crystal & space group & system & functional & remark & result & measured \\
\hline
aqueous conversion of [Sb(C6H6O7)(OH)(H2O)] (square pyramidal, singlet, ligand bound by 1 alcohol O and 2 carboxyl O, protonated at carboxyl O ×2) to [Sb(C6H6O7)(OH)(H2O)2] (square pyramidal, singlet, ligand bound by 1 alcohol O and 1 carboxyl O, protonated at carboxyl O ×2) & - & balanced by liquid water; ligand, in any protonation state: citrate & ωB97M-V/SMD//B3LYP-D4 with 12 explicit outer waters and a learned potential's vibrations & not checked against measurements; unsure by about 10 kJ/mol & standard Gibbs energy change at 25 °C 25.0 kJ mol⁻¹ & - \\
gas-phase dissociative electron attachment e⁻ + ZnEt(OH) → Zn(OH)⁻ + C2H5 & - & - & PBE0-D3(BJ)//ωB97X-D3(BJ) & not checked against measurements & 0 K thermochemical threshold energy 1.38 eV & - \\
(-111) face of bare monoclinic ZrO2 & - & ordered monolayer of the amine C4H11N (R-NH2 → RNH2*, R = butyl), packing density 4.51 molecules/nm², 2 per supercell & optB88-vdW on rev-vdW-DF2 geometries & this kind of calculation missed its lab check; such changes were mostly too negative & change in work function after coating, taken as the vacuum-level step with band bending neglected -2.52 eV & - \\
the aqueous cleavage of the Si-Si bond of SiH(GeH3)(SiH3)-SiH3 (a cluster model of SiGe) by HF & - & 3 further explicit waters, etchant at 1 mol/L, associative path & LC-ωPBE-D3(BJ)/SMD//B3LYP-D4 & this method missed its lab check & relative Gibbs energy of the pre-reactive complex (25 °C, separated reactants as zero) 28.6 kJ mol⁻¹; ΔG(separated reactants → intermediate adduct) at 25 °C 90.6 kJ mol⁻¹; G_rel(TS2) for Si-Si scission and H transfer (T = 25 °C, isolated reactants = 0) 134.1 kJ mol⁻¹; ΔG of the product complex vs. separated reactants (25 °C) -24.7 kJ mol⁻¹ & - \\
Mo at the Σ5 (310)[001] symmetric tilt grain boundary in fcc Cu & - & one solute atom per 0.81 nm² & GGA-PBEsol & only its sign in r2SCAN was checked against measurements & effect of solute on work of separation, per solute atom, Rice-Wang (positive = cohesion-enhancing, negative = embrittling), without solute rearrangement to other surface sites 1.58 eV & - \\
6-atom Ti cluster on the Ta(110) surface & - & lowest-energy structure found, unreacted with the surface & GGA-PBEsol & the same calculation in r2SCAN+rVV10 missed its lab check & average adatom–adatom binding energy per atom of the cluster, isolated-adatom reference (positive = attractive) 0.45 eV; E_(N−1) + E_1 − E_N (adsorbed clusters and isolated adatom) 0.42 eV; energy per metal atom referenced to the bulk phase of the metal 0.05 eV; per-atom atomisation energy of the adsorbed cluster into gas-phase atoms, leaving the clean slab 5.78 eV; energy to split into supported clusters of 4 and 2 atoms 0.60 eV; energy to split into supported clusters of 3 and 3 atoms 0.56 eV & - \\
cubic RhSi & #198 & freestanding nanowire (growth direction [111], diameter 1.04 nm), wire stoichiometry Rh27Si27, 54 atoms in the 1D unit cell & r²SCAN & this method missed its lab check on elements' work functions; partly reconstructed from the ideal cut & electron work function 4.79 eV & - \\
antipolar orthorhombic (Pbca) HfO2 doped with 9.38 cat.% Cd, charge-compensated by oxygen vacancies on 4.69% of the O sites & - & cell and ions relaxed to zero stress, single Hf29Cd3O61 SQS cell & r2SCAN+rVV10 & not checked against measurements & smallest of the three pseudocubic lattice parameters 5.023 Å; intermediate pseudocubic lattice constant 5.097 Å; longest pseudocubic axis 5.181 Å & - \\
reaction Nb(N(CH3)2)5(g) + 2 SiH4(g) → NbSi2(s) + 5 CH3NCH2(g) + 13/2 H2(g) & - & - & optB88-vdW//rev-vdW-DF2 & this method missed its lab check, putting depositions too far uphill & ΔE_elec of reaction 5.11 eV; reaction Gibbs energy at 200 °C with all gaseous species at partial pressures of 1 bar -1.51 eV; reaction Gibbs energy at 300 °C with all gaseous species at partial pressures of 1 bar -2.69 eV; reaction Gibbs energy at 400 °C with all gaseous species at partial pressures of 1 bar -3.87 eV & - \\
(2×1)-reconstructed Si(100) surface with each dimer atom capped by a single H & - & etch step (*Si)2(*SiH)SiH + HCl(g) → (*Si)(*SiH)SiHCl + *SiH (HCl breaking the Si-Si back bond; biaxially strained by -2%), 1.14 nm² supercell & r2SCAN+rVV10 & - & ΔZPE_ads (before reaction) 0.03 eV; ZPE correction to the reaction energy (separated reactants → product) 0.07 eV & - \\
AlCl3 adsorbed at the fluorinated (-111) face of monoclinic HfO2, 18.3 F per square nanometre & - & undissociated, 0.76 molecules/nm² & rev-vdW-DF2//r2SCAN+rVV10 & not checked against measurements; the surface is metastable, as it has a lower form; a bond of the surface opens & E_ad referenced to 0.5 Al2Cl6 -0.68 eV & - \\
NiAs-type NiBi & #194 & - & r2SCAN + Boltzmann transport & this method missed its lab check & electron mean free path in the a direction at 295 K, as the ρλ product over the electron-phonon resistivity 9.11 nm; c-axis electron mean free path at 295 K, ρλ/ρ_ph 8.40 nm; electron mean free path along [100], weighted by contribution to the current, at 295 K 10.1 nm; current-weighted average electronic mean free path in the c direction at 295 K 10.1 nm & - \\
IrAl & Pm-3m & free-standing 0.64 nm thick (110) film, 3 atomic layers, with 7.9 F atoms/nm² adsorbed in an ordered layer on the top face, 300 K, current along [001] & r²SCAN & not checked against measurements & width-normalised ballistic conductance for a chemical potential shift of -0.2 eV 6.83 G₀/nm; width-normalised ballistic conductance for a chemical potential shift of -0.1 eV 7.18 G₀/nm; width-normalised ballistic conductance for a chemical potential shift of +0.1 eV 6.55 G₀/nm; width-normalised ballistic conductance for a chemical potential shift of +0.2 eV 6.32 G₀/nm & - \\
α-cristobalite-type SiO2(101) with a surface NH2 concentration of 4.9 × 10¹⁸ m⁻² & - & surface Si atom (bonded to 4 O; 2.4 Å below the surface's top heavy atom; one of 4 alike) & r2SCAN+rVV10 & one of several forms of this termination; the surface is metastable, as it has a lower form & minimum bond distance r_min(Si–O) 1.61 Å; maximum Si–O bond length 1.62 Å & - \\
WCl6 on the bare (001) surface of TiSi2 in the C54 structure & - & coverage 0.64 per nm², reacted: split into WCl3 (on Si and Ti) and 3 × Cl (on Ti), 3 W-Cl bonds opened & r2SCAN+rVV10 & not checked against measurements; the thin slab distorts; the surface is metastable, as it has a lower form; other products may be lower & adsorption energy with surface reaction, referenced to the gas-phase molecule (exothermic negative) -8.89 eV & - \\
Mo (110), bare & - & reaction Mo(cht)(CO)3 → Mo(cht)(CO)2* + CO* (Mo(cht)(CO)3 = tricarbonyl(cycloheptatriene)molybdenum) at a full inhibitor layer of aniline (bound by aniline → C6H6N* + ½ H2; 2.6 per nm²), A = 1.54 nm², P = 10 Pa & transition-state theory on optB88-vdW//r2SCAN+rVV10 & not checked against measurements; a higher saddle may lie on the way; from a constrained structure, not a true saddle; its electronic state is in doubt; with estimated vibrations & common logarithm of the net per-site reaction rate in s⁻¹ at 150 °C, competition from other reactions ignored -18.7; common logarithm of the net per-site reaction rate in s⁻¹ at 250 °C, competition from other reactions ignored -16.0; common logarithm of the net per-site reaction rate in s⁻¹ at 350 °C, competition from other reactions ignored -14.5 & - \\
SiN:H (amorphous, H content 20 at.%, model Si44N62H26) & - & reaction Si-N + CH3OH → Si-OCH3 + H-N of one molecule with one Si-N bond, cleavage of one typical 1.74 Å bond between the attacked Si (bonded to 1 H, 3 N) and N (bonded to 3 Si, at 111° and 126° to the cleaved bond) & r2SCAN+rVV10 & the glass is a bond-switching model; the attacked bond doesn't fully break & computed Γ-point band gap of the cell at the transition state 4.11 eV; computed Γ-point electronic gap of the cell in the reaction's final state 4.11 eV & - \\
the gas-phase dissociative ionization e⁻ + CF2BrCF2Br → CF2BrCFBr + F⁺ + 2 e⁻ & - & parent molecule: 1,2-dibromotetrafluoroethane & PBE0-D3(BJ)//ωB97X-D3(BJ) & - & 0 K thermochemical threshold energy 22.13 eV & - \\
diamond-cubic Ge & #227 & Cu_i center, lowest formation energy configuration for each q & HSE06 & - & hydrostatic strain-induced shift in formation energy for charge state q = +1 at ΔV/V = -1.5%, with E_F at the valence band maximum 65 meV; hydrostatic strain-induced shift in formation energy for charge state q = +1 at ΔV/V = +1.5%, with E_F at the valence band maximum -61 meV; ΔE_form (-2% biaxial strain, (001) plane, q = +1, E_F at VBM) 210 meV; ΔE_form (+2% biaxial strain, (001) plane, q = +1, E_F at VBM) 66 meV; ΔE^f (q = +1, E_F = E_v, σ ∥ [110], ε = -1%) 94 meV; ΔE^f (q = +1, E_F = E_v, σ ∥ [110], ε = +1%) 16 meV & - \\
electron-impact dissociative attachment of HfF3 gas forming HfF2 and F⁻ & - & - & CCSD(T)//ωB97X-D3(BJ) & not checked against measurements; the spin-orbit correction may lower a closed shell slightly too much & 0 K thermochemical threshold energy 3.20 eV & - \\
Br-covered Si(001)-2×1 & - & neutral As atom on Si's site, surface cell area 2.36 nm² & RPBE//r2SCAN+rVV10 & r2SCAN+rVV10 missed its lab check & E(top layer) − E(layer 9) 0.38 eV; segregation energy from layer 9 to layer 2, negative if favorable -0.02 eV; ΔE(9→3) between dimer rows, negative when favorable 0.09 eV; energy change on moving the atom from the ninth to the third layer, beneath a dimer row 0.01 eV; segregation energy from the ninth to the fourth atomic layer (between the dimer rows), negative if favourable 0.03 eV; segregation energy from the ninth to the fourth atomic layer (under a dimer row), negative if favourable -0.03 eV & - \\
first transition state in the aqueous cleavage of the B-O bond of B(OH)F-OSi(OH)3 (a cluster model of borosilicate glass) by HF & - & 3 further explicit waters, etchant at 1 mol/L, associative path; at this point: B-F forms and H transfer & ωB97M-V/SMD//B3LYP-D4 & - & B-O Wiberg bond order (bond to the leaving group) 0.91; intrinsic atomic orbital partial charge on the central boron atom 1.00 e; partial charge on the leaving oxygen from intrinsic atomic orbital analysis -0.90 e; B-F Wiberg bond order (forming bond) 0.24 & - \\
Ge on N's site in free-standing monolayer h-BN & - & - & r2SCAN+rVV10 & such values missed their lab check & donor level (+1/0) above E_v 0.22 eV; (+1/0) charge transition level relative to the vacuum level -5.82 eV; acceptor level (0/-1) above E_v 2.73 eV; (0/-1) charge transition level relative to the vacuum level -3.31 eV & - \\
Ti & P63/mmc & V on Ti's site at the I2 stacking fault on (0001) & r²SCAN & not checked against measurements; an electronic state is unsure; this method probably overstates the magnetism & E_seg at the site nearest the fault plane, negative for binding -0.194 eV & - \\
clean TiN(100) & - & O atom (bonded to C, and to Ti of the surface) of intact adsorbed HCOOH, θ = 0.86 nm⁻² & RPBE ΔSCF on r2SCAN+rVV10 geometries & not checked against measurements; at best metastable, as a reacted form is lower & O 1s XPS chemical shift referenced to O bonded to C in the free HCOOH molecule after addition of the adsorbate-free surface's work function -3.70 eV & - \\
bare (111)-oriented rhodium surface & - & surface Rh atom (bonded to H and 9 Rh; level with the adsorbate-free surface's top heavy atom; one of 4 alike) beside reacted H2S (split into S (on Rh) and 2 × H (on Rh)), θ = 1.01 nm⁻² & r2SCAN ΔSCF on r2SCAN+rVV10 geometries & other products may be lower & Rh 3d5/2 core-level binding energy (CLBE, Fermi-level reference, aligned to one measured peak) 306.82 eV; Rh 3d5/2 binding energy shift relative to the substrate peak -0.40 eV; Rh 3d5/2 CLS in the initial-state approximation, relative to the substrate peak -0.45 eV; final-state component of the Rh 3d5/2 CLS (referenced to the substrate line) 0.05 eV & - \\
WS2 monolayer supported on a polar α-In2Se3-like Al2Se3 monolayer & - & 2×2 overlayer on a (√3×√3)R30° polar substrate strained to fit, octahedral side up, substrate P↓ (away from WS2) & rev-vdW-DF2 & not checked against measurements & energy of the WS2 valence-band top with respect to the polar layer's valence-band top 0.491 eV; WS2 VBM with respect to the vacuum level below the polar layer -4.087 eV; CBM offset ΔE_CBM of WS2 referenced to the polar layer 0.926 eV; E_CBM(WS2) − E_vac(below the polar layer) -2.198 eV & - \\
CH3N(CH3)CH2CHNCH3 adsorbed on the Ni/Si-terminated NiSi(111) surface & - & - & RPBE//rev-vdW-DF2 & the same calculation in rev-vdW-DF2 missed its lab check & adsorption energy E_ads (negative = bound) -1.02 eV; formation energy referenced to gas-phase CH4, NH3 and H2 5.94 eV & - \\
GaN(0001)–Al2O3 interface structure & - & O vacancy (charge +2; 2.7 Å into the amorphous Al2O3 from the interface at the Ga face (0001) of GaN; nearest its centre are O at 1.4 Å, Al at 1.7 Å and O at 1.8 Å) in a stack & PBEsol on HSE06 geometries & atoms' shifts narrowly missed their lab check; one small model of the interface; the glass has partly ordered; includes a wider rearrangement of the stack; atoms move off their sites & defect-induced O 1s BE shift in the initial-state approximation (one atom, 2.8 Å from the defect center) 0.70 eV; defect-induced O 1s BE shift in the initial-state approximation (one atom, 2.9 Å from the defect center) 0.93 eV; defect-induced Al 2p BE shift in the initial-state approximation (one atom, 2.9 Å from the defect center) 0.72 eV; defect-induced initial-state O 1s binding-energy shift for one atom 3.0 Å from the defect center (lower-valued of 2 site types at that distance) -0.69 eV; initial-state O 1s core-level shift (CLS) in binding energy due to the defect for a single atom at 3.0 Å from its centre (higher in value of 2 inequivalent sites there) 0.39 eV; defect-induced O 1s BE shift in the initial-state approximation (one atom, 3.2 Å from the defect center) 0.47 eV & - \\
Ir & Fm-3m & (311) surface, 16.2 Å slab, relaxed in the 1×1 cell, cut between atomic planes 1.16 Å apart & r²SCAN & - & WF 5.3 eV & Ir (fcc, Fm-3m): work function 5.27 eV \\
reaction Ru(MeCp)2(g) + 12 O2(g) → Ru(s) + 12 CO2(g) + 7 H2(g) & - & - & r2SCAN+rVV10//rev-vdW-DF2 & this method missed its lab check, putting depositions too far uphill & ΔE_elec of reaction -46.16 eV; reaction Gibbs energy at 200 °C with all gaseous species at partial pressures of 1 bar -50.21 eV; reaction Gibbs energy at 300 °C with all gaseous species at partial pressures of 1 bar -50.86 eV; reaction Gibbs energy at 400 °C with all gaseous species at partial pressures of 1 bar -51.54 eV & - \\
gas-phase reaction GaH2(NEtMe) → GaH2 + NEtMe & - & - & r2SCAN-D4//PBE0-D3(BJ) & not checked against measurements & bond dissociation energy at 298 K (as an enthalpy) 313.3 kJ mol⁻¹ & - \\